Computed values

r²SCAN+rVV10 predicts that TiCl4 on the bare (110) surface of rutile GeO2 (adsorbed without dissociation, 0.93/nm²) (remark: partly dissociated, with a bond stretched by over 18%; at best metastable, as a reacted form is lower in r2SCAN+rVV10) has a shortest bond from adsorbate Cl to surface Ge of 2.33 Å, a shortest bond from adsorbate Ti to surface O of 2.00 Å and a largest Ti-Cl bond length change upon adsorption of 0.453 Å.
r²SCAN+rVV10 gives HCl adsorbed on bare Ge(100), with buckled dimers (p(2×2)) (coverage 0.78 per nm², intact) (remark: at best metastable, as a reacted form is lower in r2SCAN+rVV10) a shortest bond from adsorbate Cl to surface Ge of 2.74 Å and a largest Cl-H bond length change upon adsorption of 0.076 Å.